Cd4Zn2SSe5 (P3m1) was studied in Stillinger-Weber (force field) (remark: without LO-TO splitting), where its top optical phonon equals 366 cm⁻¹.